Relaxed structures from a DFT study of an adatom of Cl on free-standing monolayer WSe2 (2H) under 2% biaxial compression

They can include metastable forms and reference structures, such as a clean host or a free molecule. Learned potentials proposed many of the starting structures, and made any amorphous part.

A slab (ClSe72W36, charge -1), relaxed in r2SCAN+rVV10:
109
Lattice="19.3992 0 0 -9.6996 16.8002 0 0 0 19" pbc="T T F"
Se 0.001 1.861 6.496
Se 3.232 1.865 6.506
Se 6.468 1.865 6.51
Se 9.701 1.865 6.514
Se 12.933 1.865 6.51
Se 16.169 1.865 6.506
Se -1.616 4.665 6.506
Se 1.616 4.665 6.507
Se 4.85 4.667 6.51
Se 8.083 4.666 6.515
Se 11.317 4.666 6.515
Se 14.55 4.667 6.51
Se -3.232 7.467 6.513
Se 0 7.468 6.512
Se 3.232 7.467 6.513
Se 6.465 7.467 6.514
Se 9.7 7.467 6.515
Se 12.934 7.467 6.514
Se -4.848 10.267 6.513
Se -1.616 10.267 6.514
Se 1.616 10.267 6.515
Se 4.848 10.267 6.514
Se 8.082 10.267 6.511
Se 11.317 10.267 6.511
Se -6.466 13.068 6.507
Se -3.231 13.066 6.512
Se 0.001 13.066 6.515
Se 3.232 13.066 6.512
Se 6.467 13.068 6.507
Se 9.7 13.069 6.506
Se -8.087 15.869 6.496
Se -4.85 15.866 6.507
Se -1.615 15.865 6.513
Se 1.618 15.865 6.514
Se 4.852 15.866 6.507
Se 8.088 15.869 6.496
W 0 -0.001 8.198
W 6.465 -0.001 8.198
W 12.937 -0.001 8.199
W -1.606 2.795 8.19
W 1.608 2.794 8.19
W 4.848 2.798 8.195
W 8.082 2.798 8.202
W 11.319 2.798 8.202
W 14.552 2.798 8.195
W -3.231 5.598 8.198
W 0 5.598 8.196
W 3.232 5.597 8.198
W 6.465 5.599 8.202
W 9.7 5.6 8.204
W 12.935 5.6 8.202
W -4.848 8.401 8.202
W -1.616 8.4 8.202
W 1.616 8.399 8.202
W 4.848 8.4 8.202
W 8.082 8.402 8.202
W 11.317 8.402 8.202
W -6.467 11.203 8.198
W -3.232 11.201 8.202
W 0 11.2 8.204
W 3.232 11.201 8.202
W 6.467 11.202 8.199
W 9.699 11.202 8.196
W -8.082 14.011 8.19
W -4.85 14 8.196
W -1.616 13.999 8.202
W 1.618 13.999 8.203
W 4.851 14 8.197
W 8.083 14.011 8.191
W -6.475 16.794 8.19
W 0.001 16.798 8.203
W 6.477 16.794 8.19
Se 0 1.853 9.898
Se 3.224 1.86 9.882
Se 6.461 1.865 9.888
Se 9.701 1.866 9.891
Se 12.94 1.865 9.888
Se 16.177 1.861 9.882
Se -1.612 4.657 9.884
Se 1.613 4.656 9.884
Se 4.846 4.661 9.887
Se 8.082 4.665 9.891
Se 11.319 4.666 9.891
Se 14.554 4.662 9.887
Se -3.231 7.463 9.889
Se 0 7.461 9.889
Se 3.232 7.462 9.89
Se 6.465 7.467 9.891
Se 9.7 7.469 9.891
Se 12.934 7.467 9.89
Se -4.852 10.27 9.889
Se -1.617 10.266 9.892
Se 1.617 10.265 9.892
Se 4.852 10.269 9.89
Se 8.085 10.273 9.888
Se 11.314 10.273 9.887
Se -6.472 13.075 9.885
Se -3.237 13.069 9.889
Se 0.001 13.067 9.892
Se 3.238 13.069 9.89
Se 6.473 13.075 9.885
Se 9.7 13.078 9.883
Se -8.094 15.873 9.898
Se -4.86 15.868 9.884
Se -1.619 15.867 9.89
Se 1.621 15.867 9.89
Se 4.862 15.868 9.884
Se 8.096 15.874 9.899
Cl 9.694 16.794 12.504

A slab (ClSe72W36, charge -1), relaxed in HSE06:
109
Lattice="19.3288 0 0 -9.6644 16.7392 0 0 0 19" pbc="T T F"
Se 0 1.85 6.549
Se 3.217 1.86 6.538
Se 6.441 1.859 6.538
Se 9.664 1.858 6.538
Se 12.888 1.859 6.538
Se 16.112 1.86 6.539
Se -1.608 4.647 6.544
Se 1.608 4.647 6.544
Se 4.83 4.65 6.539
Se 8.053 4.65 6.538
Se 11.276 4.65 6.538
Se 14.499 4.65 6.54
Se -3.22 7.44 6.543
Se 0 7.439 6.544
Se 3.22 7.44 6.543
Se 6.441 7.441 6.539
Se 9.664 7.441 6.537
Se 12.888 7.441 6.539
Se -4.833 10.233 6.543
Se -1.611 10.229 6.544
Se 1.611 10.229 6.544
Se 4.833 10.233 6.543
Se 8.052 10.233 6.537
Se 11.278 10.233 6.537
Se -6.452 13.024 6.549
Se -3.225 13.018 6.543
Se 0 13.018 6.543
Se 3.225 13.019 6.543
Se 6.452 13.025 6.548
Se 9.664 13.029 6.544
Se -8.062 15.804 6.544
Se -4.835 15.805 6.538
Se -1.612 15.807 6.54
Se 1.612 15.807 6.54
Se 4.835 15.805 6.538
Se 8.062 15.804 6.544
W 6.441 -0.002 8.222
W 9.664 -0.002 8.224
W 12.888 -0.001 8.223
W -1.61 2.787 8.229
W 1.61 2.787 8.229
W 4.83 2.789 8.222
W 8.053 2.789 8.222
W 11.276 2.789 8.222
W 14.498 2.789 8.223
W -3.22 5.579 8.227
W 0 5.579 8.229
W 3.22 5.579 8.226
W 6.442 5.58 8.223
W 9.664 5.58 8.221
W 12.887 5.58 8.224
W -4.832 8.371 8.226
W -1.61 8.369 8.229
W 1.61 8.37 8.229
W 4.832 8.371 8.226
W 8.054 8.372 8.221
W 11.275 8.372 8.222
W -6.445 11.161 8.228
W -3.222 11.159 8.229
W 0 11.159 8.229
W 3.222 11.159 8.228
W 6.445 11.161 8.227
W 9.664 11.166 8.216
W -4.835 13.95 8.228
W -1.612 13.948 8.226
W 1.612 13.948 8.226
W 4.835 13.95 8.228
W 8.063 13.955 8.243
W 11.266 13.954 8.243
W -6.449 16.736 8.217
W 6.449 16.736 8.218
W 9.664 16.729 8.243
Se 0 1.854 9.92
Se 3.22 1.851 9.909
Se 6.441 1.859 9.906
Se 9.664 1.86 9.907
Se 12.887 1.859 9.907
Se 16.109 1.851 9.909
Se -1.611 4.646 9.913
Se 1.611 4.646 9.913
Se 4.832 4.647 9.909
Se 8.054 4.65 9.907
Se 11.275 4.65 9.907
Se 14.497 4.647 9.909
Se -3.223 7.439 9.912
Se 0 7.439 9.914
Se 3.223 7.439 9.912
Se 6.445 7.441 9.908
Se 9.664 7.442 9.906
Se 12.883 7.441 9.909
Se -4.835 10.231 9.913
Se -1.611 10.23 9.914
Se 1.612 10.23 9.914
Se 4.836 10.231 9.912
Se 8.06 10.235 9.908
Se 11.269 10.235 9.908
Se -6.448 13.022 9.919
Se -3.225 13.021 9.913
Se 0 13.021 9.912
Se 3.225 13.021 9.913
Se 6.448 13.022 9.919
Se 9.664 13.019 9.937
Se -8.054 15.809 9.937
Se -4.84 15.812 9.909
Se -1.613 15.81 9.909
Se 1.613 15.81 9.909
Se 4.84 15.811 9.909
Se 8.054 15.809 9.937
Cl 9.665 14.876 12.463

A slab (ClSe72W36, charge -1), relaxed in HSE06:
109
Lattice="19.3288 0 0 -9.6644 16.7392 0 0 0 19" pbc="T T F"
Se 0 1.853 6.478
Se 3.217 1.857 6.483
Se 6.441 1.859 6.481
Se 9.665 1.859 6.482
Se 12.888 1.859 6.481
Se 16.112 1.857 6.483
Se -1.609 4.646 6.481
Se 1.609 4.646 6.481
Se 4.83 4.649 6.481
Se 8.053 4.649 6.482
Se 11.276 4.649 6.482
Se 14.499 4.649 6.481
Se -3.22 7.438 6.482
Se 0 7.438 6.481
Se 3.221 7.438 6.482
Se 6.442 7.44 6.482
Se 9.665 7.44 6.482
Se 12.887 7.44 6.482
Se -4.833 10.231 6.482
Se -1.611 10.229 6.482
Se 1.611 10.229 6.482
Se 4.833 10.231 6.482
Se 8.054 10.232 6.481
Se 11.275 10.232 6.481
Se -6.445 13.023 6.481
Se -3.222 13.02 6.481
Se 0 13.019 6.482
Se 3.223 13.02 6.481
Se 6.446 13.023 6.481
Se 9.665 13.024 6.483
Se -8.06 15.813 6.477
Se -4.836 15.81 6.481
Se -1.612 15.809 6.482
Se 1.612 15.809 6.482
Se 4.837 15.81 6.481
Se 8.06 15.813 6.477
W 0 0 8.178
W 6.44 -0.001 8.166
W 9.665 -0.001 8.166
W 12.889 -0.001 8.166
W -1.602 2.785 8.166
W 1.602 2.785 8.166
W 4.83 2.789 8.165
W 8.053 2.788 8.166
W 11.277 2.788 8.166
W 14.499 2.789 8.165
W -3.219 5.578 8.166
W 0 5.579 8.166
W 3.22 5.578 8.166
W 6.441 5.579 8.166
W 9.665 5.58 8.166
W 12.888 5.579 8.166
W -4.831 8.37 8.166
W -1.61 8.369 8.166
W 1.61 8.369 8.166
W 4.831 8.37 8.166
W 8.053 8.371 8.166
W 11.276 8.371 8.166
W -6.444 11.162 8.166
W -3.221 11.16 8.166
W 0 11.159 8.166
W 3.221 11.16 8.166
W 6.444 11.162 8.166
W 9.665 11.162 8.165
W -4.833 13.95 8.165
W -1.611 13.949 8.166
W 1.612 13.949 8.166
W 4.833 13.95 8.165
W -8.053 13.959 8.166
W 8.054 13.96 8.166
W -6.452 16.734 8.166
W 6.452 16.734 8.165
Se 0 1.848 9.873
Se 3.215 1.856 9.852
Se 6.439 1.859 9.851
Se 9.665 1.859 9.851
Se 12.89 1.859 9.851
Se 16.114 1.856 9.852
Se -1.607 4.642 9.852
Se 1.607 4.642 9.852
Se 4.829 4.646 9.851
Se 8.053 4.649 9.851
Se 11.276 4.649 9.851
Se 14.5 4.646 9.851
Se -3.22 7.437 9.851
Se 0 7.437 9.851
Se 3.22 7.437 9.851
Se 6.443 7.44 9.851
Se 9.665 7.441 9.851
Se 12.887 7.44 9.851
Se -4.833 10.232 9.851
Se -1.611 10.229 9.851
Se 1.611 10.229 9.851
Se 4.834 10.232 9.851
Se 8.055 10.234 9.851
Se 11.274 10.234 9.851
Se -6.447 13.026 9.852
Se -3.223 13.021 9.851
Se 0 13.02 9.851
Se 3.224 13.021 9.851
Se 6.448 13.026 9.851
Se 9.665 13.027 9.852
Se -8.064 15.815 9.873
Se -4.84 15.81 9.851
Se -1.613 15.809 9.851
Se 1.613 15.809 9.851
Se 4.84 15.81 9.851
Se 8.064 15.815 9.873
Cl -9.665 16.737 12.523

A slab (ClSe72W36, charge +1, net moment 2 μB), relaxed in HSE06:
109
Lattice="19.3288 0 0 -9.6644 16.7392 0 0 0 19" pbc="T T F"
Se 0.002 1.863 6.574
Se 3.224 1.862 6.573
Se 6.443 1.861 6.576
Se 9.667 1.861 6.575
Se 12.887 1.859 6.575
Se 16.108 1.861 6.576
Se -1.61 4.649 6.576
Se 8.055 4.648 6.575
Se 1.61 4.65 6.578
Se 4.835 4.652 6.575
Se 11.275 4.651 6.575
Se 14.499 4.651 6.575
Se -3.221 7.441 6.576
Se 0.002 7.44 6.576
Se 3.222 7.438 6.576
Se 6.442 7.441 6.575
Se 9.667 7.44 6.575
Se 12.887 7.438 6.575
Se -4.829 10.23 6.576
Se -1.61 10.228 6.576
Se 1.61 10.23 6.576
Se 4.834 10.23 6.575
Se 8.054 10.227 6.574
Se 11.275 10.231 6.576
Se -6.441 13.016 6.575
Se -3.222 13.02 6.577
Se 0.002 13.02 6.576
Se 3.222 13.017 6.575
Se 6.443 13.02 6.577
Se 9.664 13.018 6.572
Se -8.054 15.81 6.582
Se -4.826 15.809 6.573
Se -1.608 15.807 6.575
Se 1.611 15.81 6.575
Se 4.833 15.809 6.574
Se 8.052 15.806 6.572
W 3.237 0.006 8.261
W 6.449 0 8.262
W 9.664 0.001 8.262
W 16.109 -0.001 8.261
W 19.315 0.006 8.263
W -1.608 2.789 8.263
W 1.614 2.789 8.264
W 4.832 2.794 8.262
W 8.055 2.788 8.262
W 11.279 2.792 8.261
W 14.496 2.791 8.262
W -3.219 5.581 8.262
W -0.002 5.581 8.263
W 3.224 5.578 8.263
W 6.447 5.582 8.262
W 9.664 5.581 8.261
W 12.887 5.577 8.262
W -4.833 8.37 8.262
W -1.61 8.367 8.263
W 1.614 8.371 8.263
W 4.831 8.371 8.262
W 8.055 8.367 8.261
W 11.278 8.371 8.262
W -6.44 11.157 8.263
W -3.218 11.16 8.263
W -0.001 11.16 8.263
W 3.222 11.157 8.262
W 6.446 11.16 8.262
W 9.661 11.16 8.261
W -1.609 13.947 8.263
W 8.056 13.947 8.263
W 11.275 13.936 8.263
W -4.835 13.951 8.264
W 1.614 13.951 8.262
W 4.83 13.951 8.262
W 3.223 16.737 8.261
Se 6.444 1.861 9.948
Se 9.667 1.861 9.948
Se 12.887 1.858 9.948
Se 16.107 1.86 9.948
Se -1.61 4.649 9.95
Se 8.055 4.649 9.948
Se 1.611 4.651 9.949
Se 4.836 4.653 9.949
Se 11.275 4.651 9.948
Se 14.499 4.65 9.948
Se -3.222 7.44 9.949
Se 0.002 7.441 9.95
Se 3.223 7.438 9.949
Se 6.443 7.441 9.948
Se 9.667 7.44 9.948
Se 12.886 7.438 9.949
Se -4.829 10.229 9.95
Se -1.61 10.228 9.95
Se 1.611 10.23 9.949
Se 4.835 10.23 9.949
Se 8.054 10.227 9.949
Se 11.274 10.23 9.948
Se -3.221 13.02 9.949
Se 0.003 13.02 9.949
Se 3.222 13.018 9.949
Se 6.442 13.02 9.948
Se -8.058 15.809 9.902
Se -1.607 15.808 9.95
Se 1.611 15.81 9.948
Se 4.833 15.81 9.949
Se 0.001 1.865 9.954
Se 3.226 1.866 9.953
Se -6.439 13.013 9.953
Se 9.662 13.014 9.954
Se -4.822 15.809 9.952
Se 8.047 15.806 9.953
Cl -8.4 15.684 12.428

A slab (ClSe72W36, net moment 1 μB), relaxed in HSE06:
109
Lattice="19.3288 0 0 -9.6644 16.7392 0 0 0 19" pbc="T T F"
Se 0 1.862 6.55
Se 6.443 1.86 6.549
Se 9.665 1.86 6.549
Se 16.107 1.862 6.55
Se 4.832 4.649 6.549
Se 8.054 4.649 6.549
Se 11.275 4.649 6.549
Se 1.611 4.65 6.55
Se 14.497 4.65 6.55
Se -3.221 7.439 6.55
Se 0 7.439 6.55
Se 3.221 7.439 6.549
Se 6.443 7.439 6.549
Se 9.664 7.439 6.549
Se 12.886 7.439 6.549
Se -4.832 10.229 6.55
Se -1.611 10.229 6.55
Se 1.611 10.229 6.55
Se 4.831 10.229 6.55
Se 11.276 10.229 6.55
Se -3.222 13.019 6.55
Se 0 13.019 6.55
Se 6.441 13.017 6.55
Se 9.666 13.017 6.55
Se -8.052 15.808 6.55
Se -4.831 15.808 6.55
Se -1.611 15.809 6.549
Se 1.61 15.808 6.55
Se 4.83 15.808 6.55
Se 3.22 1.859 6.551
Se 12.887 1.859 6.551
Se -1.611 4.649 6.552
Se 8.054 10.23 6.551
Se -6.444 13.019 6.552
Se 3.222 13.019 6.552
Se 8.054 15.809 6.559
W 0.013 0.007 8.239
W 6.443 0 8.235
W 9.664 0 8.235
W 16.094 0.007 8.239
W -1.611 2.788 8.238
W 1.61 2.792 8.236
W 4.832 2.79 8.235
W 8.054 2.789 8.234
W 11.275 2.79 8.235
W 14.497 2.792 8.237
W -3.222 5.58 8.236
W 0.001 5.58 8.236
W 3.222 5.579 8.235
W 6.443 5.579 8.234
W 9.664 5.579 8.234
W 12.885 5.579 8.235
W -4.832 8.369 8.235
W -1.611 8.369 8.235
W 1.61 8.369 8.235
W 4.832 8.369 8.235
W 8.054 8.369 8.235
W 11.275 8.369 8.235
W -6.443 11.158 8.236
W -3.222 11.159 8.235
W 0 11.159 8.235
W 3.221 11.158 8.236
W 6.44 11.158 8.236
W 9.667 11.158 8.236
W -8.055 13.949 8.238
W -4.831 13.949 8.236
W -1.611 13.949 8.235
W 1.61 13.949 8.236
W 4.833 13.949 8.238
W 8.054 13.934 8.239
W -6.441 16.737 8.236
W 3.219 16.737 8.236
Se 0.003 1.868 9.927
Se 3.222 1.86 9.921
Se 6.443 1.86 9.92
Se 9.664 1.86 9.92
Se 12.885 1.86 9.921
Se 16.104 1.868 9.927
Se 4.833 4.649 9.92
Se 8.054 4.649 9.919
Se 11.275 4.649 9.92
Se -1.611 4.651 9.922
Se 1.612 4.652 9.922
Se 14.495 4.652 9.922
Se -3.221 7.44 9.921
Se 0 7.44 9.921
Se 3.222 7.439 9.92
Se 6.443 7.439 9.92
Se 9.664 7.439 9.92
Se 12.886 7.439 9.92
Se -4.832 10.229 9.921
Se -1.611 10.229 9.92
Se 1.61 10.229 9.921
Se 4.83 10.227 9.922
Se 8.054 10.228 9.921
Se 11.277 10.227 9.922
Se -6.441 13.018 9.922
Se -3.221 13.019 9.921
Se -0.001 13.019 9.921
Se 3.22 13.018 9.921
Se 6.437 13.012 9.927
Se 9.67 13.012 9.927
Se -8.045 15.807 9.927
Se -4.829 15.809 9.922
Se -1.611 15.809 9.92
Se 1.608 15.809 9.922
Se 4.824 15.807 9.927
Se 8.054 15.809 9.874
Cl 8.06 15.824 12.451

A slab (ClSe72W36, net moment 1 μB), relaxed in HSE06:
109
Lattice="19.3288 0 0 -9.6644 16.7392 0 0 0 19" pbc="T T F"
Se -0.003 1.859 6.555
Se 3.219 1.86 6.554
Se 6.439 1.857 6.556
Se 9.662 1.858 6.554
Se 12.883 1.858 6.554
Se 16.106 1.857 6.556
Se -1.614 4.648 6.555
Se 1.608 4.646 6.557
Se 4.829 4.649 6.554
Se 8.051 4.647 6.554
Se 11.272 4.648 6.554
Se 14.494 4.647 6.554
Se -3.224 7.437 6.555
Se -0.003 7.437 6.555
Se 3.218 7.437 6.554
Se 6.44 7.437 6.554
Se 9.662 7.438 6.554
Se 12.883 7.437 6.554
Se -4.835 10.227 6.555
Se -1.614 10.227 6.555
Se 1.607 10.227 6.555
Se 4.829 10.227 6.554
Se 8.05 10.227 6.554
Se 11.272 10.228 6.556
Se -6.445 13.016 6.556
Se -3.225 13.017 6.557
Se -0.003 13.017 6.555
Se 3.218 13.017 6.554
Se 6.44 13.017 6.556
Se 9.659 13.016 6.554
Se -8.057 15.807 6.564
Se -4.832 15.806 6.555
Se -1.613 15.806 6.554
Se 1.608 15.807 6.554
Se 4.828 15.806 6.554
Se 8.048 15.806 6.554
W 3.233 0.006 8.243
W 19.312 0.003 8.244
W 1.608 2.786 8.243
W 4.829 2.791 8.241
W 8.051 2.788 8.24
W 11.272 2.787 8.239
W 14.494 2.788 8.24
W 17.716 2.79 8.242
W -0.004 5.578 8.241
W 3.219 5.578 8.241
W 6.441 5.578 8.239
W 9.662 5.578 8.239
W 12.883 5.577 8.239
W 16.104 5.577 8.24
W -1.614 8.367 8.24
W 1.608 8.367 8.24
W 4.829 8.367 8.24
W 8.051 8.367 8.239
W 11.272 8.367 8.24
W 14.493 8.367 8.24
W -3.224 11.156 8.241
W -0.003 11.157 8.24
W 3.218 11.157 8.24
W 6.44 11.156 8.24
W 9.658 11.156 8.241
W 12.885 11.157 8.242
W -4.836 13.948 8.244
W -1.613 13.947 8.241
W 1.608 13.947 8.24
W 4.828 13.947 8.24
W 8.051 13.947 8.242
W 11.27 13.933 8.244
W -3.222 16.735 8.241
W -0.002 16.737 8.24
W 3.218 16.737 8.239
W 6.438 16.735 8.241
Se -0.006 1.865 9.932
Se 3.222 1.866 9.931
Se 6.441 1.858 9.926
Se 9.662 1.858 9.925
Se 12.883 1.858 9.925
Se 16.104 1.857 9.926
Se -1.615 4.65 9.927
Se 1.608 4.649 9.927
Se 8.051 4.648 9.925
Se 11.272 4.647 9.925
Se 14.493 4.647 9.925
Se 4.831 4.65 9.927
Se -3.225 7.437 9.926
Se -0.003 7.438 9.926
Se 3.219 7.438 9.926
Se 6.44 7.437 9.925
Se 9.661 7.437 9.925
Se 12.883 7.437 9.925
Se -4.834 10.225 9.927
Se -1.613 10.227 9.926
Se 1.608 10.227 9.925
Se 4.829 10.227 9.925
Se 8.049 10.225 9.926
Se 11.272 10.226 9.926
Se -6.441 13.011 9.932
Se -3.223 13.016 9.927
Se -0.002 13.017 9.926
Se 3.218 13.017 9.926
Se 6.438 13.016 9.926
Se 9.655 13.01 9.932
Se -8.059 15.806 9.88
Se -4.826 15.806 9.932
Se -1.61 15.807 9.927
Se 1.608 15.807 9.925
Se 4.827 15.806 9.926
Se 8.041 15.805 9.932
Cl -8.234 15.672 12.446

A slab (ClSe72W36, charge -1), relaxed in HSE06:
109
Lattice="19.3288 0 0 -9.6644 16.7392 0 0 0 19" pbc="T T F"
Se 0.013 1.857 6.548
Se 3.23 1.867 6.537
Se 6.454 1.866 6.537
Se 9.677 1.866 6.537
Se 12.9 1.866 6.537
Se 16.124 1.867 6.537
Se -1.596 4.654 6.542
Se 1.621 4.654 6.542
Se 4.843 4.658 6.538
Se 8.066 4.658 6.537
Se 11.289 4.658 6.537
Se 14.512 4.658 6.539
Se -3.208 7.448 6.542
Se 0.013 7.447 6.543
Se 3.233 7.448 6.541
Se 6.454 7.449 6.538
Se 9.677 7.449 6.537
Se 12.9 7.449 6.539
Se -4.821 10.24 6.542
Se -1.598 10.237 6.543
Se 1.624 10.237 6.543
Se 4.846 10.24 6.542
Se 8.064 10.241 6.536
Se 11.29 10.241 6.537
Se -6.439 13.032 6.548
Se -3.212 13.026 6.542
Se 0.013 13.026 6.541
Se 3.238 13.026 6.542
Se 6.464 13.032 6.547
Se 9.677 13.037 6.543
Se -8.049 15.812 6.543
Se -4.822 15.813 6.537
Se -1.599 15.814 6.539
Se 1.624 15.814 6.538
Se 4.847 15.813 6.536
Se 8.075 15.812 6.543
W 3.229 0.004 8.216
W 6.454 0.006 8.221
W 9.677 0.006 8.222
W 12.901 0.006 8.221
W 16.126 0.004 8.216
W -1.597 2.795 8.227
W 1.623 2.795 8.227
W 4.843 2.796 8.221
W 8.066 2.797 8.221
W 11.289 2.797 8.221
W 14.511 2.796 8.221
W -3.207 5.587 8.225
W 0.013 5.587 8.228
W 3.233 5.587 8.225
W 6.455 5.588 8.222
W 9.677 5.588 8.221
W 12.9 5.588 8.223
W -4.819 8.378 8.225
W -1.598 8.377 8.228
W 1.623 8.377 8.227
W 4.845 8.378 8.225
W 8.066 8.379 8.221
W 11.288 8.379 8.221
W -6.432 11.169 8.227
W -3.209 11.167 8.228
W 0.013 11.167 8.227
W 3.234 11.167 8.227
W 6.457 11.169 8.226
W 9.677 11.173 8.216
W -8.05 13.962 8.242
W -4.822 13.957 8.227
W -1.599 13.956 8.225
W 1.625 13.956 8.225
W 4.847 13.957 8.226
W 8.075 13.962 8.241
W -9.652 16.736 8.242
Se 0.013 1.862 9.918
Se 3.233 1.859 9.908
Se 6.454 1.866 9.905
Se 9.677 1.867 9.906
Se 12.901 1.866 9.905
Se 16.122 1.859 9.907
Se -1.598 4.654 9.912
Se 1.624 4.654 9.911
Se 4.845 4.655 9.908
Se 8.067 4.657 9.906
Se 11.288 4.657 9.906
Se 14.51 4.654 9.908
Se -3.21 7.446 9.911
Se 0.013 7.446 9.913
Se 3.236 7.446 9.91
Se 6.458 7.449 9.907
Se 9.677 7.449 9.905
Se 12.896 7.449 9.908
Se -4.823 10.239 9.912
Se -1.599 10.237 9.913
Se 1.624 10.237 9.912
Se 4.848 10.239 9.911
Se 8.072 10.242 9.907
Se 11.282 10.243 9.907
Se -6.435 13.029 9.918
Se -3.212 13.029 9.912
Se 0.013 13.028 9.911
Se 3.237 13.029 9.911
Se 6.46 13.029 9.918
Se 9.677 13.027 9.935
Se -8.041 15.816 9.936
Se -4.827 15.819 9.908
Se -1.6 15.818 9.908
Se 1.626 15.818 9.908
Se 4.853 15.819 9.907
Se 8.066 15.816 9.935
Cl 9.672 14.883 12.464

A slab (ClSe72W36, charge +1), relaxed in rev-vdW-DF2:
109
Lattice="19.4298 0 0 -9.7149 16.8267 0 0 0 19" pbc="T T F"
Se 0.004 1.881 6.758
Se 3.237 1.869 6.765
Se 6.477 1.871 6.754
Se 9.715 1.871 6.754
Se 12.955 1.869 6.765
Se 16.188 1.882 6.758
Se -1.619 4.673 6.766
Se 1.621 4.678 6.758
Se 4.859 4.674 6.754
Se 8.096 4.674 6.753
Se 11.333 4.674 6.754
Se 14.57 4.678 6.758
Se -3.238 7.479 6.756
Se 0 7.479 6.756
Se 3.239 7.479 6.756
Se 6.478 7.478 6.754
Se 9.714 7.478 6.754
Se 12.953 7.479 6.756
Se -4.857 10.283 6.756
Se -1.619 10.283 6.757
Se 1.619 10.283 6.756
Se 4.855 10.279 6.758
Se 8.096 10.285 6.765
Se 11.337 10.279 6.758
Se -6.477 13.088 6.767
Se -3.238 13.088 6.756
Se 0 13.088 6.756
Se 3.24 13.088 6.766
Se 6.469 13.078 6.758
Se 9.723 13.078 6.758
Se -8.083 15.89 6.758
Se -4.853 15.892 6.758
Se -1.619 15.893 6.756
Se 1.615 15.892 6.758
Se 4.845 15.89 6.758
Se 8.096 15.892 6.811
W 0.061 0.035 8.48
W 6.479 0.003 8.463
W 9.713 0.003 8.463
W 16.131 0.035 8.479
W -1.619 2.801 8.475
W 1.621 2.817 8.471
W 4.861 2.807 8.464
W 8.096 2.805 8.461
W 11.331 2.807 8.464
W 14.571 2.817 8.471
W 0.005 5.612 8.467
W 3.242 5.609 8.463
W 6.477 5.609 8.461
W 9.715 5.609 8.461
W 12.95 5.609 8.463
W 16.187 5.612 8.466
W -4.857 8.414 8.463
W -1.619 8.413 8.463
W 1.619 8.414 8.463
W 4.859 8.411 8.463
W 8.096 8.41 8.464
W 11.333 8.411 8.463
W -3.239 11.218 8.463
W 0.001 11.218 8.463
W 3.238 11.213 8.467
W 6.466 11.211 8.471
W 9.725 11.211 8.472
W 12.954 11.213 8.467
W -8.099 14.024 8.475
W -4.853 14.025 8.467
W -1.619 14.022 8.463
W 1.615 14.025 8.467
W 4.861 14.024 8.475
W 8.096 13.953 8.48
W -6.465 16.822 8.472
W 3.227 16.822 8.471
Se 8.096 15.892 9.993
Se 0.012 1.902 10.19
Se 3.247 1.874 10.174
Se 6.48 1.872 10.17
Se 9.712 1.872 10.17
Se 12.945 1.875 10.173
Se 16.179 1.902 10.19
Se -1.619 4.684 10.173
Se 1.626 4.688 10.176
Se 4.861 4.676 10.17
Se 8.096 4.674 10.167
Se 11.331 4.676 10.17
Se 14.566 4.688 10.176
Se -3.238 7.482 10.172
Se 0 7.483 10.172
Se 3.239 7.479 10.169
Se 6.477 7.475 10.17
Se 9.715 7.475 10.17
Se 12.953 7.478 10.169
Se -4.854 10.281 10.172
Se -1.619 10.283 10.169
Se 1.616 10.281 10.172
Se 4.849 10.271 10.176
Se 8.096 10.274 10.174
Se 11.343 10.271 10.177
Se -6.468 13.083 10.174
Se -3.235 13.086 10.172
Se -0.003 13.086 10.172
Se 3.23 13.083 10.173
Se 6.455 13.061 10.19
Se 9.736 13.061 10.19
Se -8.062 15.887 10.191
Se -4.842 15.891 10.177
Se -1.619 15.893 10.169
Se 1.604 15.891 10.176
Se 4.824 15.887 10.19
Cl 8.096 15.894 12.247
